| Compound | Symmetry | Functional | Remark | Result |
|---|---|---|---|---|
| In₇Te₁₀ | R32 | HSE06 | - | intrinsic Seebeck coefficient at 900 K -499 μV K⁻¹ |
| HgCdOSe | Pca21 | r²SCAN+SOC | The undoped crystal's own electrons and holes change the coefficient by 10 μV/K or more up to 10²⁰ per cm³ at 300 K, up to 10²¹ at 600 K and up to 10²¹ at 900 K, and the second set's often at heavier doping and lower temperature too. Those values, of which some even have their sign reversed, hang on the overlap, and on giving electrons and holes the same relaxation time. r2SCAN can close a real gap. HSE06 gives these bands a gap of 0.16 eV | undoped c-axis Seebeck coefficient at room temperature -34 μV K⁻¹; undoped c-axis Seebeck coefficient at 600 K -40 μV K⁻¹; undoped c-axis Seebeck coefficient at 900 K -43 μV K⁻¹ |
| TiBi₃Ag₃S₈ | R3̄m | HSE06+SOC | - | intrinsic Seebeck coefficient at 600 K 552 μV K⁻¹; intrinsic Seebeck coefficient at 900 K 423 μV K⁻¹ |
| Y₂GeNbN₅ | Cmc2₁ | r²SCAN+SOC | The undoped crystal's own electrons and holes change the coefficient by 10 μV/K or more up to 10¹⁸ per cm³ at 600 K and up to 10¹⁹ at 900 K, and the second set's often at heavier doping and lower temperature too. Those values, of which some even have their sign reversed, hang on the gap, and on giving electrons and holes the same relaxation time. r2SCAN usually makes a gap too narrow. HSE06 gives these bands a gap of 1.09 eV | Sa (undoped, 300 K) -649 μV K⁻¹; Sa (undoped, 600 K) -394 μV K⁻¹; Sa (undoped, 900 K) -308 μV K⁻¹; thermopower S (undoped, b direction, 300 K) -191 μV K⁻¹; thermopower S (undoped, b direction, 600 K) 26 μV K⁻¹; thermopower S (undoped, b direction, 900 K) 102 μV K⁻¹ |
| Cu2Ga2Te3Se | C2 | r²SCAN+SOC | The undoped crystal's own electrons and holes change the coefficient by 10 μV/K or more up to 10¹⁹ per cm³ at 900 K, and the second set's often at heavier doping and lower temperature too. Those values hang on the gap, and on giving electrons and holes the same relaxation time. r2SCAN usually makes a gap too narrow. HSE06 gives these bands a gap of 1.19 eV | S (undoped, third-best conducting axis, 300 K) -586 μV K⁻¹; S (undoped, third-best conducting axis, 600 K) -271 μV K⁻¹; S (undoped, third-best conducting axis, 900 K) -152 μV K⁻¹ |
| AlInSb₂ | R3m | r²SCAN+SOC | The undoped crystal's own electrons and holes change the coefficient by 10 μV/K or more up to 10¹⁸ per cm³ at 900 K, and the second set's often at heavier doping and lower temperature too. Those values hang on the gap, and on giving electrons and holes the same relaxation time. r2SCAN usually makes a gap too narrow. HSE06 gives these bands a gap of 0.91 eV | intrinsic Seebeck coefficient at 600 K -253 μV K⁻¹; intrinsic Seebeck coefficient at 900 K -201 μV K⁻¹ |
| AuAsTe | Pca2₁ | r²SCAN+SOC | The undoped crystal's own electrons and holes change the coefficient by 10 μV/K or more up to 10¹⁸ per cm³ at 600 K and up to 10¹⁹ at 900 K, and the second set's often at heavier doping and lower temperature too. Those values, of which some even have their sign reversed, hang on the gap, and on giving electrons and holes the same relaxation time. r2SCAN usually makes a gap too narrow. HSE06 gives these bands a gap of 0.72 eV | undoped c-axis Seebeck coefficient at room temperature -381 μV K⁻¹; undoped c-axis Seebeck coefficient at 600 K -184 μV K⁻¹; undoped c-axis Seebeck coefficient at 900 K -112 μV K⁻¹ |
| AuYbSb | P6₃mc | r²SCAN+SOC | The undoped crystal's own electrons and holes change the coefficient by 10 μV/K or more up to 10²¹ per cm³ at 300 K, up to 10²¹ at 600 K and up to 10²¹ at 900 K, and the second set's often at heavier doping and lower temperature too. Those values, of which some even have their sign reversed, hang on the overlap, and on giving electrons and holes the same relaxation time. r2SCAN can close a real gap | Sa (undoped, 300 K) -67 μV K⁻¹; Sa (undoped, 600 K) -103 μV K⁻¹; Sa (undoped, 900 K) -103 μV K⁻¹; undoped c-axis Seebeck coefficient at room temperature -35 μV K⁻¹; undoped c-axis Seebeck coefficient at 600 K -94 μV K⁻¹; undoped c-axis Seebeck coefficient at 900 K -122 μV K⁻¹ |
| AgMgInSe3 | Cm | HSE06+SOC | - | undoped Seebeck coefficient along the best-conducting direction at 900 K -159 μV K⁻¹; intrinsic Seebeck coefficient along the second most conductive axis at 900 K -631 μV K⁻¹; S (undoped, third-best conducting axis, 900 K) -699 μV K⁻¹ |
| Pt₂TlSe₃ | P3̄m1 | r²SCAN+SOC | The undoped crystal's own electrons and holes change the coefficient by 10 μV/K or more up to 10¹⁸ per cm³ at 600 K and up to 10¹⁹ at 900 K, and the second set's often at heavier doping and lower temperature too. Those values hang on the gap, and on giving electrons and holes the same relaxation time. r2SCAN usually makes a gap too narrow. HSE06 gives these bands a gap of 0.92 eV | intrinsic Seebeck coefficient at 600 K 56 μV K⁻¹; intrinsic Seebeck coefficient at 900 K 22 μV K⁻¹ |
| Sn₄CaSe₅ | Immm | HSE06+SOC | - | intrinsic Seebeck coefficient at room temperature 105 μV K⁻¹; intrinsic Seebeck coefficient at 600 K 64 μV K⁻¹; intrinsic Seebeck coefficient at 900 K 51 μV K⁻¹ |
| ZnCd₃O₄ | Pmn2₁ | r²SCAN+SOC | The undoped crystal's own electrons and holes change the coefficient by 10 μV/K or more up to 10¹⁸ per cm³ at 300 K, up to 10¹⁹ at 600 K and up to 10²⁰ at 900 K, and the second set's often at heavier doping and lower temperature too. Those values, of which some even have their sign reversed, hang on the gap, and on giving electrons and holes the same relaxation time. r2SCAN usually makes a gap too narrow. HSE06 gives these bands a gap of 1.29 eV | intrinsic Seebeck coefficient at room temperature -375 μV K⁻¹; intrinsic Seebeck coefficient at 600 K -188 μV K⁻¹; intrinsic Seebeck coefficient at 900 K -139 μV K⁻¹ |